Computed values

Task: estimate the MACE-MPA-0 (machine-learned potential) result for tetragonal hafnium oxide (ε$_{biax}$ = -1.2% in the (001) plane).
Answer: E$_{strain}$ 6.003 meV per atom and ⟨σ$_∥$⟩ (tension positive) -7.265 GPa

Task: estimate the DFT-PBEsol result for ordered AlP$_{0.5}$As$_{0.5}$ (P3m1) (under uniaxial strain of -0.8% in the [0001] direction).
Answer: E$_{strain}$ 0.633 meV per atom and uniaxial stress (tension positive) -1.137 GPa

Q: What does rev-vdW-DF2 give for α-germanium monosulfide (ε$_{biax}$ = +3.6% in the (100) plane)?
A: The E$_{strain}$ is 14.41 meV per atom and the ⟨σ$_∥$⟩ (tension positive) is 2.885 GPa.

Task: estimate the PET-OMAD-S (machine-learned potential) result for Al$_2$NP (P-4m2) (ε$_{biax}$ = +1.6% in the (110) plane).
Answer: E$_{strain}$ 4.452 meV per atom and ⟨σ$_∥$⟩ (tension positive) 2.998 GPa

Task: estimate the DFT-PBE result for magnesium silicon nitride (MgSiN$_2$) (P3m1) (ε$_{biax}$ = +0.5% in the (0001) plane).
Answer: E$_{strain}$ 0.592 meV per atom and ⟨σ$_∥$⟩ (tension positive) 1.767 GPa

Q: What does r2SCAN+rVV10 give for YSeH (P-6m2) (under uniaxial strain of -1.2% in the [11-20] direction)?
A: The E$_{strain}$ is 1.292 meV per atom and the uniaxial stress (tension positive) is -2.050 GPa.

Task: estimate the MACE-MPA-0 (machine-learned potential) result for ordered Cd$_{0.5}$Zn$_{0.5}$Te (R3m) ([11-20] axis strained by +2%, remaining dimensions unchanged).
Answer: E$_{strain}$ 2.492 meV per atom and uniaxial stress (tension positive) 1.179 GPa

Q: What does DFT-PBE give for Ga2Al2N3As (P3m1) (+2.4% shear strain between [0001] and [1-100])?
A: The E$_{strain}$ is 1.325 meV per atom and the shear stress σ$_s$ is 1.270 GPa.

Q: What does PBE+D3(BJ) give for BiIn2SbTe6 (R3m) (-2% biaxial strain in the (001) plane)?
A: The E$_{strain}$ is 5.028 meV per atom and the ⟨σ$_∥$⟩ (tension positive) is -1.308 GPa.

Q: What does SevenNet-l3i5 (machine-learned potential) give for tantalum chromium nitride (TaCrN$_2$) (P4/mmm) (ε$_{biax}$ = +4.5% in the (001) plane)?
A: The E$_{strain}$ is 51.30 meV per atom and the ⟨σ$_∥$⟩ (tension positive) is 17.29 GPa.

Q: What does EAM (force field) give for Ni2AgCuAl2 (Amm2) (+3.6% biaxial strain in the (001) plane) (remark: doubtful: it relaxed to a cell whose proportions differ from the given one's by over 8%)?
A: The E$_{strain}$ is 16.10 meV per atom and the ⟨σ$_∥$⟩ (tension positive) is 4.147 GPa.

Q: What does MACE-MPA-0 (machine-learned potential) give for ordered Ge$_{0.25}$Si$_{0.75}$ (P3m1) (under uniaxial strain of +0.8% in the [0001] direction)?
A: The E$_{strain}$ is 0.752 meV per atom and the uniaxial stress (tension positive) is 1.417 GPa.

Q: What does PET-OMAD-S (machine-learned potential) give for NbTi$_2$C$_2$N (I4mm) (under uniaxial strain of -1.5% in the [100] direction)?
A: The E$_{strain}$ is 3.002 meV per atom and the uniaxial stress (tension positive) is -6.330 GPa.

Task: estimate the PET-MAD-S 1.6 (machine-learned potential) result for a sheet of Sn2SSe (+3.2% uniaxial strain in its plane, at right angles to a shortest lattice vector, other dimensions held).
Answer: E$_{strain}$ 2.018 meV per atom and 2D uniaxial stress σ (positive in tension) 0.755 N/m

Task: estimate the DFT-r2SCAN result for Sr2Nb2O7 (Cmc21) (-1.5% biaxial strain in the (100) plane, other dimensions held).
Answer: E$_{strain}$ 4.897 meV per atom and ⟨σ$_∥$⟩ (tension positive) -3.463 GPa

Task: estimate the r2SCAN+rVV10 result for barium hafnium titanium oxide (Ba$_3$HfTi$_2$O$_9$) (P4mm) (under uniaxial strain of -3% in the [001] direction).
Answer: E$_{strain}$ 12.01 meV per atom and uniaxial stress (tension positive) -10.06 GPa

Q: What does MACE-MPA-0 (machine-learned potential) give for SnSiO4 (C2/m) (+2% biaxial strain in the (100) plane, other dimensions held)?
A: The E$_{strain}$ is 4.010 meV per atom and the ⟨σ$_∥$⟩ (tension positive) is 1.510 GPa.

Q: What does rigid-ion Morse (force field) give for magnesium zinc oxide (Mg$_2$ZnO$_3$) (P-3m1) (ε$_{biax}$ = -1% in the (0001) plane)?
A: The E$_{strain}$ is 2.173 meV per atom and the ⟨σ$_∥$⟩ (tension positive) is -3.776 GPa.

Task: estimate the PET-OMat-S (machine-learned potential) result for a sheet of CoVS2Br2 (+0.75% biaxial strain in its plane).
Answer: E$_{strain}$ 0.738 meV per atom and average in-plane stress (tensile positive) 0.595 N/m

Q: What does DFT-PBEsol give for Pb$_2$Cs$_2$Cl$_5$Br (Cmmm) (+1.5% [010]/[100] shear strain)?
A: The E$_{strain}$ is 0.079 meV per atom and the shear stress σ$_s$ is 0.044 GPa.

Q: What does DFT-r2SCAN give for LiSbTe2 (P-3m1) (-3% uniaxial strain along [0001])?
A: The E$_{strain}$ is 3.146 meV per atom and the uniaxial stress (tension positive) is -1.280 GPa.

Q: What does PET-OMAD-S (machine-learned potential) give for thallium chloride (TlCl) (Fm-3m) (under uniaxial strain of +2.25% in the [001] direction)?
A: The E$_{strain}$ is 2.123 meV per atom and the uniaxial stress (tension positive) is 0.904 GPa.

Task: estimate the DFT-PBE result for skutterudite cobalt triphosphide (ε$_{biax}$ = +0.75% in the (111) plane).
Answer: E$_{strain}$ 1.429 meV per atom and ⟨σ$_∥$⟩ (tension positive) 2.276 GPa

Task: estimate the DFT-r2SCAN result for AgLiBaGeSe$_4$ (I-4) (under uniaxial strain of +2% in the [001] direction).
Answer: E$_{strain}$ 0.949 meV per atom and uniaxial stress (tension positive) 0.557 GPa